Computed values

Calculations on CdPb4SeTe4 (R3m, No. 160) with PET-OMat-S (machine-learned potential) yield a formation energy of -0.41 eV per atom.